Cs2ZnBr4 (Pnma) by r²SCAN+rVV10 shifted to the HSE06 gap → zero-frequency electronic refractive index 1.74, ε_∞ 3.03, refractive index at a wavelength of 589 nm 1.77, birefringence Δn at long wavelengths 0.014, Δn(589 nm) 0.015, V-number 35
NaMn2CrF8 (Cmmm) by r²SCAN+U shifted to the HSE06 gap → zero-frequency electronic refractive index 1.52, ε_∞ 2.30, refractive index at a wavelength of 589 nm 1.54, birefringence Δn at long wavelengths 0.030, Δn(589 nm) 0.034, V-number 35
Ba4PtTi3O12 (P3m1) by r²SCAN shifted to the HSE06 gap → zero-frequency electronic refractive index 2.26, ε_∞ 5.11, refractive index at a wavelength of 589 nm 2.35, birefringence Δn at long wavelengths 0.054, Δn(589 nm) 0.074, optical absorption edge at 1 μm⁻¹ (direct transitions only) 2.89 eV
Tl4Nd3DyS8 (R-3m) by r²SCAN+rVV10 shifted to the HSE06 gap → zero-frequency electronic refractive index 2.58, ε_∞ 6.68, refractive index at a wavelength of 589 nm 2.77, birefringence Δn at long wavelengths 0.041, Δn(589 nm) 0.053, optical absorption edge at 1 μm⁻¹ (direct transitions only) 2.98 eV